formula & space group & system & functional & remark & result & measured \\
\hline
MoP2 (molybdenum diphosphide) & Cmc21 & Se_Mo, 1 out of 12 & r²SCAN+SOC & doubtful: it includes the strain energy of another functional's geometry & ΔE_sub 4.66 eV & - \\
Ta2MoCrN4 & P-6m2 & (11-20) surface, 7.1 Å film & r²SCAN+rVV10 & - & surface energy 2.94 J/m2 & - \\
BaMg & Pmma & - & BEEF-vdW & - & DOS near E_F (about ±0.4 eV) 1.010 states/eV per atom & - \\
magnesium tantalum titanium nitride (Mg4Ta3TiN8) & R-3m & - & r²SCAN+SOC & - & DOS near E_F (about ±0.4 eV) 0.272 states/eV per atom & - \\
CoTeI & P21/m & ultrathin sheet, 2 monolayers & rev-vdW-DF2 & - & E_vac − E_VBM 4.90 eV & - \\
Bi2Sb4Se3Te6 & P1 & - & HSE06+D3(BJ) & - & calculated widest gap in the density of states around E_F 0.465 eV; calculated energy separation between the highest filled and lowest empty states 0.465 eV & - \\
intermetallic NiCu2Al2 & R3m & Sn_Al (next to 6 Al and 6 Cu), 1 out of 14 & r2SCAN & - & DOS near E_F (about ±0.4 eV) 0.465 states/eV per atom & - \\
intermetallic LuIrSn & P-62m & - & r2SCAN & - & a 7.471 Å; length of lattice vector c 3.759 Å; crystal density 13.32 g/cm³; mean NN distance 2.816 Å; shortest interatomic contact 2.733 Å & a = 7.45, c = 3.75 Å (Fe2P type) \\
hafnium nitride (Hf5N4) & R-3m & Zr_Hf (site 1 of 3), 1 out of 20 & MS-B86bl & - & DOS near E_F (about ±0.4 eV) 0.413 states/eV per atom & - \\
KTlCu2Cl4 & I222 & (010) surface, 11.0 Å film & HSE06 & - & E_vac − E_CBM 2.63 eV & - \\
Ti2Sn2SSe7 & Cm & - & r²SCAN+D3(BJ) & - & DOS near E_F (about ±0.4 eV) 0.261 states/eV per atom & - \\
Y5ScAs3Te3 & Cm & - & MACE-MPA-0 (machine-learned potential) & - & arithmetic mean of the Voigt and Reuss shear moduli 40.70 GPa; E_Hill 101.5 GPa; Γ-point frequency of the computational cell's topmost phonon branch 199.9 cm^-1; formation energy referenced to the R-3m phases of Sc2AsTe and Y2AsTe 9.725 meV per atom; ν_VRH 0.247; longitudinal wave velocity of the polycrystalline aggregate 4.588 km/s & - \\